Simulation summary

crystal; system; method; remark; ¹⁷O quadrupole coupling constant (C_Q) [MHz]; EFG tensor asymmetry
amorphous In-Ga-Zn-O (In:Ga:Zn = 1:1:2); O atom (bonded to 1 Ga and 3 Zn at 1.83 to 2.05 Å), melt-quench model no. 7, without defects; r²SCAN; "such values missed their lab check; a learned potential made the glass"; -1.89; 0.47